Calculated properties

CsGeVCl6 [P312] by HSE06 → computed direct gap E_g^dir 1.97 eV
K3NpV2S6 [C2/m] by HSE06 → computed direct gap E_g^dir 0.41 eV
indium tantalate (InTaO4) [I4_1md] by HSE06 → computed direct gap E_g^dir 4.39 eV, computed band gap including spin-orbit coupling 4.38 eV, computed E_g^dir (with SOC) 4.38 eV
K3CaMg2F9 [P-3m1] by HSE06 → computed direct gap E_g^dir 9.25 eV, computed band gap including spin-orbit coupling 9.14 eV